Within r2SCAN, RbMoBr$_{4}$ (No. 14) is found to have a net magnetization of 0.00 μB per atom.
LaIr$_{2}$B$_{2}$ (No. 70) was studied in SCAN, where its net magnetization equals 0.00 μB per atom.
FeCo$_{3}$Ni$_{2}$ (No. 65) was studied in r2SCAN, where its net magnetization equals 1.62 μB per atom.
Within revTPSS, rock-salt ScAs (Fm-3m) is found to have a net magnetization of 0.00 μB per atom.
Within r2SCANh, Zn2Si5P4H4 (I-42d) is found to have a net magnetization of 0.00 μB per atom.
Hf$_{3}$ZrC$_{4}$ (No. 65) was studied in r2SCAN, where its net magnetization equals 0.00 μB per atom.
Within r2SCAN, GdTaO$_{3}$ (No. 4) is found to have a net magnetization of 0.00 μB per atom.
Within B3LYP, Li$_{2}$ZnAl$_{2}$(CN$_{2}$)$_{5}$ (No. 21) is found to have a net magnetization of 0.00 μB per atom.
Within HSE06, NaMgH3 (Pnma) is found to have a net magnetization of 0.00 μB per atom.
Ni$_{4}$TaNb$_{4}$Sb$_{3}$O$_{24}$ (No. 1) was studied in r2SCAN+U, where its net magnetization equals 0.00 μB per atom.
AlSe$_{2}$O$_{5}$F (No. 13) was studied in r2SCAN+D4, where its net magnetization equals 0.00 μB per atom.
Within PBEsol, Hf$_{2}$IrAl$_{3}$ (No. 194) is found to have a net magnetization of 0.00 μB per atom.